At the MVS level, Hf4ZrS6Se4 (P3m1) (at 0.5 GPa) shows a CBM effective mass of 0.66 m0.